Mg2Ag2Ga3 [C2/m] was studied in DFT (r2SCAN) (remark: metallic, and in good metals electrons carry most of the heat), where its bulk over shear modulus equals 3.50, its longitudinal sound speed equals 4.00 km/s, its transverse sound speed equals 1.82 km/s, its mean sound speed equals 2.05 km/s, its Debye temperature equals 231 K and its minimum lattice thermal conductivity equals 0.61 W/(m K).
Within DFT (r2SCAN), PdInSn2 [P21/m] is found to have an interband ε2 (3 eV) of 12 and an interband ε2 (5 eV) of 5.5.